formula; system; functional; remark; result
wurtzite GaN with Gd on 33.3% of the cation sites; (0001) film at +2% biaxial strain, one quasi-random Ga32Gd16N48 cell; LDA; not checked against measurements; "unit-cell parameter a 3.441 Å; lattice parameter c 5.186 Å"
the gas-phase reaction Rh(EtCp)(cod) + NH3 → Rh(NH2)(cod) + EtCpH; cod: 1,5-cyclooctadiene; transition-state theory on CCSD(T)//PBE0-D3(BJ); "not checked against measurements; the saddle lies below the separated products; the barrier from the reactants' complex may be much higher"; "log10(k_obs/s⁻¹) under pseudo-first-order conditions, 100 Pa co-reactant, 200 °C -15.3; log10(k_obs/s⁻¹) under pseudo-first-order conditions, 100 Pa co-reactant, 300 °C -12.1; log10(k_obs/s⁻¹) under pseudo-first-order conditions, 100 Pa co-reactant, 400 °C -9.9"
CH2C(O)O/Ni(111) adsorption system; -; RPBE//rev-vdW-DF2; the same calculation in rev-vdW-DF2 missed its lab check; E_f [CH4(g)/H2O(g)/H2(g) reference] 3.98 eV
[IrCl3(H2O)3]⁺/⁰ couple in water; -; ωB97M-V/SMD//B3LYP-D4 with no outer waters and a literature proton hydration energy; "this method missed its lab check; the method's mean absolute error on like measurements is 0.49 V"; standard reduction potential vs. SHE 2.16 V
third transition state for cleavage of the Si–Sn bond in the SiGeSn cluster model Si(OH)3-SnH3 by OH⁻ in aqueous solution; "3 further explicit waters, etchant at 1 mol/L, associative path; at this point: H transfer"; B3LYP-D4/C-PCM; -; "r(Si–Sn_leaving) 4.232 Å; modulus of the imaginary frequency ω_i 1095 cm-1"
Y-terminated D019 Al3Y(10-10) with a flat, clean surface; cut with its top layer 0.24 Å above the next (Al) layer, primitive surface cell; r2SCAN + Boltzmann transport; this method missed its lab check on pure metals; "1 - p (0 for a specular surface) 0.177; Δρ·d per surface, thick-film limit, averaged over current directions 5.03 μΩ cm nm; resistivity size-effect coefficient per surface, Δρ × t, thick-film limit, transport along [0001] 1.74 μΩ cm nm; resistivity size-effect coefficient per surface, Δρ × t, thick-film limit, transport along [1-210] 8.33 μΩ cm nm; unrelaxed 1 − p, with p the Fuchs specularity parameter (0 for specular reflection) 0.187; thickness-normalized surface resistivity contribution, Δρ·t per surface, thick film, hypothetical perfectly diffuse surface 28.51 μΩ cm nm"
gas-phase GaF3 + TiCl4 ligand-exchange product complex before dissociation into GaClF2 and TiCl3F; singlet; ωB97X-D3(BJ); -; "r(Ti–F) for the bond made in the reaction 1.73 Å; MBO(Ti–F) for the bond formed during the reaction 1.08"
amorphous Al2O3 with 7.2 × 10¹⁴ F atoms/cm²; MoF6 adsorbed, 1.11 nm² cell; transition-state theory on HSE06-D3(BJ)//r2SCAN+rVV10; "not checked against measurements; a lower, reacted state exists; includes a rearrangement of the surface; one patch of a glass that a learned potential made; the slab has a lower form"; "Arrhenius activation energy for molecular desorption (250 °C) 1.91 eV; log10 of the molecular desorption rate constant in s⁻¹ at 150 °C -4.8; log10 of the molecular desorption rate constant in s⁻¹ at 250 °C -0.4; log10 of the molecular desorption rate constant in s⁻¹ at 350 °C 2.5; log10 of the molecular desorption rate constant in s⁻¹ at 450 °C 4.6"
polar orthorhombic (Pca21) HfO2 with Ce on 6.25% of the cation sites; (111) film at +3% biaxial strain, one quasi-random Hf30Ce2O64 cell, lowest unconstrained path found for polarization reversal in 32 formula units; r2SCAN+rVV10; -; "saddle-point volume per cation site 34.44 Å^3; calculated band-gap energy (at the transition state) 2.51 eV"
amorphous HfO2 surface with F at an areal density of 6.7 atoms/nm²; "Cl atom (in ClMoO2; bonded to Mo) of reacted MoO2Cl2 (split into ClMoO2 (on Hf and O) and Cl (on Hf)), coverage 0.84 per nm²"; HSE06 ΔSCF on r2SCAN+rVV10 geometries; "its lab check passed, but had no case like this; one small patch, and a learned potential made the glass; the surface is metastable, as it has a lower form; other products may be lower"; BE(Cl 2p3/2) relative to E_vac of the surface prior to adsorption (single-line experimental calibration) 205.47 eV
EtSH adsorbed on amorphous SiO2 with 2.1 OSiMe3 and 2.1 OH per nm²; coverage 0.69 per nm², intact; ωB97M-V//r2SCAN+rVV10; "not checked against measurements; distant slab atoms move, so it may depend on the cell's size; one small patch, and a learned potential made the glass; the surface is metastable, as it has a lower form"; electronic adsorption energy ΔE_ads, exothermic negative -0.52 eV
the reaction Rh(CH2CHCH2)2* + O* → Rh(CH2CHCH2)* + CH2CH(CH2)O* on Rh(211); -; harmonic transition-state theory on rev-vdW-DF2; "this method missed its lab check on barriers; the path may rise further; a much lower path may exist; only an estimate, as no saddle converged"; "log10 of the forward rate coefficient in s⁻¹ per surface site at 200 °C, for unit coverages of the reactants -13.3; log10 of the forward rate coefficient in s⁻¹ per surface site at 300 °C, for unit coverages of the reactants -8.7; log10 of the forward rate coefficient in s⁻¹ per surface site at 400 °C, for unit coverages of the reactants -5.5; log10 of the reverse rate constant in s⁻¹ at 300 °C, per site at unit coverages -0.5"
reaction Ru(acac)3(g) + 9 Zn(C2H5)2(g) → Ru(s) + 9 Zn(g) + 45/2 C2H4(g) + 6 CO(g) + 21/2 H2(g); acac: acetylacetonate; ωB97M-V with measured sublimation enthalpies; this method missed its lab check; reaction enthalpy at 298 K 24.98 eV
Mo(C6H6)2/O2 thermal ALD process for Mo on Mo(110); doses: 10 Pa for 2 s then 100 Pa for 10 s, with 5 s purges; a mean-field microkinetic model on rev-vdW-DF2 (worse than guessing on published processes); "this model missed its lab check; the model has no sink for the precursor's carbon, so any that stays limits growth; saturation is unsure, as dense layers rebuild the surface; unlimited, CVD-like growth from an endless supply of gas, with solid C favoured; the precursor alone deposits more if its residues can form a compound"; net Mo growth per cycle at 400 °C 45 atoms/nm²
Ge; vacancy (V(Ge)), net spin 2 μB at charge -2 and 1 μB at charge -3; r2SCAN; "the spin is unsure; one charge would lose its carrier to a band; depends on the cell's size; such values missed their lab check"; emission FWHM at 0 K for hole capture in charge state -3 0.04 eV
gaseous CoOI2; name: diiodooxocobalt; r2SCAN-D4//ωB97X-D3(BJ); "not checked against measurements; the double hybrid and the other functionals disagree; a ground state's spin is unsure; an electronic state is unsure"; IE_v 8.79 eV